[DFT-r2SCAN] an O vacancy holding one H in amorphous In-Ga-Zn oxide (In:Ga:Zn = 5:1:6), charge -1, with H bonded to Ga at 1.82 Å, In at 1.88 Å, and 2.58 Å from the nearest O (remark: a learned potential made the glass; this method's wavenumbers just missed their lab check): largest harmonic wavenumber of the hydrogen vibrations = 1349 cm⁻¹, q_Bader(H) = -0.46 e
[ωB97M-V//ωB97X-D3(BJ)] gas-phase DEA pathway of Ir(NH₂)₃ with Ir(NH₂)₂⁻ as the ionic fragment and NH₂ as the neutral fragment (remark: not checked against measurements): 0 K thermochemical threshold energy = 2.24 eV
[ωB97M-V//r2SCAN+rVV10 with a CCSD(T) cluster correction] α-cristobalite SiO₂(101) with 4.9 single Si-OH groups per nm², etch step (*O)2(*S)SiF + H2O(g) → (*O)(*S)SiF(OH) + *OH (H2O breaking the Si-O back bond; S in place of one of the site's O neighbours), cell area 1.63 nm² (remark: r2SCAN+rVV10 missed its lab check on barriers): intrinsic activation energy (relative to the adsorbed reactant) = 2.03 eV, TS energy relative to separated reactants = 1.42 eV, Ea,rev = 1.00 eV
[r2SCAN+rVV10] free-standing HfO₂ slab (parent phase: monoclinic P21/c, orientation: (001), cation layers: 6), NH-for-O exchange at a coverage of 1 per 26 Å² on each surface (remark: not checked against measurements): ⟨dM–NH⟩ for surface μ_2-NH = 2.11 Å, avg. NH Bader charge (at the surface, bound to 2 cations) = -1.17 e, average bond length of 2-fold coordinated surface O = 2.02 Å, mean Bader charge of 2-coordinate oxygen at the surface = -1.29 e, average bond length of 3-fold coordinated surface O = 2.04 Å, mean Bader charge of 3-coordinate oxygen at the surface = -1.28 e
[HSE06 ΔSCF] HfO₂ on (0001) GaN, O atom (bonded to 5 Hf at 2.14 to 2.74 Å; 3.2 Å into the amorphous HfO2 from the interface at the N face (000-1) of GaN) in a stack (remark: atoms' shifts narrowly missed their lab check; one small model of the interface): ΔEB(O 1s) referenced to the average line position inside the a-HfO₂ layer = -0.26 eV
[DFT-HSE06] F dopant at the O site of amorphous In-Zn-O with cation ratio In:Zn = 1:1, O site originally coordinated by Zn (1.97 Å) and three In (2.17, 2.17 and 2.22 Å) (remark: a learned potential made the glass; not checked against measurements; one site in one model): energy of the oxygen vacancy filling reaction with half a molecule of F₂ (defect charge 0 unfilled and +1 filled, Fermi level at the conduction band minimum, negative if favoured) = -4.99 eV, energy of the oxygen vacancy filling reaction with half a molecule of F₂ (defect charge +2 unfilled and +1 filled, Fermi level at the conduction band minimum, negative if favoured) = -4.38 eV
[RPBE//rev-vdW-DF2] dissociation of adsorbed CH₃C(CH₂)CH₃ into adsorbed CH₃C(CH₂)CH₂ and H on the Al/Rh-terminated RhAl(110) surface (remark: not checked against measurements): reaction energy with each species adsorbed separately = 0.05 eV
[rev-vdW-DF2] *HCOOH → *HCOO + *H on CH₃C*-precovered Rh(111), 4.0 CH₃C* nm⁻², A = 1.01 nm² (remark: this method missed its lab check on clean surfaces' barriers): ETS − EIS, with the adsorbed reactant as initial state = 0.24 eV, ETS − E(separately adsorbed products) = 0.89 eV, transition-state destabilisation relative to the clean surface, both energies referenced to the gas (positive = less stable) = -0.16 eV